Computed values

the gas-phase ligand exchange SiCl4 + BH3 → SiHCl3 + BH2Cl / CCSD(T)//ωB97X-D3(BJ) (remark: not checked against measurements) / enthalpy of reaction at 298 K: -12.8 kJ mol⁻¹